First-principles data

- ordered In$_{0.6}$Al$_{0.4}$P$_{0.2}$As$_{0.8}$ (Imm2, orthorhombic), point defect $\mathrm{Si_{As}}$ (site 4 of 4), 1 in 20: DFT-HSE06 calculated widest band gap in the vicinity of the Fermi level 1.196 eV, calculated occupied-unoccupied gap 0.000 eV
- NaSrVF$_6$ (P312, trigonal), point defect $\mathrm{Na_{i}}^{0}$, 27-atom cell: r2SCAN+D3(BJ) M$_{tot}$ per cell 7 μ_B, highest spin magnetic moment among all atomic sites 1.903 μ_B
- K$_7$TaAs$_4$ (Pmn2$_1$, orthorhombic), point defect $\mathrm{v_{K}}^{0}$ (16-fold site), 24-atom cell: BEEF-vdW M$_{tot}$ per cell 0.998 μ_B, highest spin magnetic moment among all atomic sites 0.136 μ_B
- Cs$_2$SrMnBr$_6$ (P$\bar{3}$m1, trigonal), (10$\bar{1}$0) face, 6.7 Å film: HISS valence band maximum below the vacuum level 6.64 eV